- amorphous Si<sub>3</sub>N<sub>4</sub> with 4.3 NH<sub>2</sub> and 4.3 NH per 100 Å² of surface, reaction triazole → C2H2N3* + H* (by N-H scission, opening one of the surface's Si-N bonds; triazole = 1,2,4-triazole), surface cell area 1.16 nm², p = 10 Pa: transition-state theory on HSE06-D3(BJ)//r²SCAN+rVV10 (remark: r2SCAN+rVV10 missed its lab check on sticking probabilities; a lower path may exist; an unconfirmed saddle; its edge-sharing tetrahedra may be unusually reactive; one patch of a glass that a learned potential made; the product can fall back, so it assumes a further step that takes 1 s; the slab has a lower form; with estimated vibrations) log10(r<sub>net</sub> / s⁻¹) per site at 150 °C, competing reactions neglected -3.4, log10(r<sub>net</sub> / s⁻¹) per site at 250 °C, competing reactions neglected -5.3, log10(r<sub>net</sub> / s⁻¹) per site at 350 °C, competing reactions neglected -6.7, log10(r<sub>net</sub> / s⁻¹) per site at 450 °C, competing reactions neglected -7.6
- amorphous SiO2 with 4.1 OH per nm², reaction [C6H4N3]* + MoCl5 → Cl* + [C6H4N3]MoCl4 at a full inhibitor layer of benzotriazole (bound by benzotriazole + OH* → C6H4N3* + H2O; 2.1 per nm²), less one molecule per cell,, 1.45 nm² cell, gas at 10 Pa: transition-state theory on HSE06-D3(BJ)//r²SCAN+rVV10 (remark: not checked against measurements; from a constrained structure, not a true saddle; one patch of a glass that a learned potential made; the reference layer relaxed to a lower form; the slab has a lower form; with estimated vibrations) log10(r<sub>net</sub> / s⁻¹) per site at 250 °C, competing reactions neglected -9.7, log10(r<sub>net</sub> / s⁻¹) per site at 400 °C, competing reactions neglected -7.8, log10(r<sub>net</sub> / s⁻¹) per site at 550 °C, competing reactions neglected -6.5
- amorphous Al<sub>2</sub>O<sub>3</sub> surface bearing 7.2 OH groups per nm², reaction O-H* + HfCl4 → O-HfCl3* + HCl at a full inhibitor layer of bis(dimethylamino)dimethylsilane (bound by SiMe2(NMe2)2 + H* → SiC4H12N* + C2H7N; 1.8 per nm²), surface cell area 1.11 nm², p = 10 Pa: transition-state theory on optB88-vdW//r²SCAN+rVV10 (remark: not checked against measurements; a lower path may exist; from a constrained structure, not a true saddle; one patch of a glass that a learned potential made; the separated products may be too high; the slab has a lower form; the top may be a constrained point on the way into the layer; with estimated vibrations) log10(r<sub>net</sub> / s⁻¹) per site at 150 °C, competing reactions neglected 2.4, log10(r<sub>net</sub> / s⁻¹) per site at 250 °C, competing reactions neglected 2.1, log10(r<sub>net</sub> / s⁻¹) per site at 350 °C, competing reactions neglected 1.8
- bare Mo(110), reaction MoO2Cl2 → MoOCl2* + O* at a full inhibitor layer of aniline (bound by aniline → C6H6N* + ½ H2; 2.6 per nm²), 1.54 nm² cell, gas at 10 Pa: transition-state theory on rev-vdW-DF2//r²SCAN+rVV10 (remark: not checked against measurements; the adsorbed precursor is ionized, so this holds only at about one per cell; the inhibitors move aside, over an unknown barrier; the product can fall back, so it assumes a further step that takes 1 s; with estimated vibrations) log10(r<sub>net</sub> / s⁻¹) per site at 250 °C, competing reactions neglected -8.8, log10(r<sub>net</sub> / s⁻¹) per site at 400 °C, competing reactions neglected -10.1, log10(r<sub>net</sub> / s⁻¹) per site at 550 °C, competing reactions neglected -10.8
- amorphous HfO2 with 6.7 OH per nm², reaction HfCl4 → HfCl3* + Cl* at a full inhibitor layer of iodoethane (bound by EtI → C2H5* + I*; 1.7 per nm²), 1.19 nm² cell, gas at 10 Pa: transition-state theory on r²SCAN+rVV10 (remark: not checked against measurements; one patch of a glass that a learned potential made; the product can fall back, so it assumes a further step that takes 1 s; with estimated vibrations) log10(r<sub>net</sub> / s⁻¹) per site at 150 °C, competing reactions neglected -6.8, log10(r<sub>net</sub> / s⁻¹) per site at 250 °C, competing reactions neglected -5.4, log10(r<sub>net</sub> / s⁻¹) per site at 350 °C, competing reactions neglected -4.8
- bare Ru(0001), reaction MoCl5 → MoCl4* + Cl* at a full inhibitor layer of (dimethylamino)trimethylsilane (bound by SiMe3(NMe2) → SiC5H14N* + ½ H2; 1.9 per nm²), less one molecule per cell,, 1.57 nm² cell, gas at 10 Pa: transition-state theory on r²SCAN+rVV10 (remark: not checked against measurements; other bonds change too; the product can fall back, so it assumes a further step that takes 1 s; with estimated vibrations) log10(r<sub>net</sub> / s⁻¹) per site at 250 °C, competing reactions neglected 1.7, log10(r<sub>net</sub> / s⁻¹) per site at 400 °C, competing reactions neglected 1.5, log10(r<sub>net</sub> / s⁻¹) per site at 550 °C, competing reactions neglected 1.3
- clean tungsten (110) surface, reaction [CH3O3S]* + HfCl4 → Cl* + [CH3O3S]HfCl3* at a full inhibitor layer of methanesulfonic acid (bound by MeSO3H → CH3SO3* + ½ H2; 6.1 per nm²), surface cell area 1.48 nm², p = 10 Pa: transition-state theory on rev-vdW-DF2//r²SCAN+rVV10 (remark: not checked against measurements; a product has no bond to the surface, and might desorb; with estimated vibrations) log10(r<sub>net</sub> / s⁻¹) per site at 150 °C, competing reactions neglected -23.5, log10(r<sub>net</sub> / s⁻¹) per site at 250 °C, competing reactions neglected -19.3, log10(r<sub>net</sub> / s⁻¹) per site at 350 °C, competing reactions neglected -16.4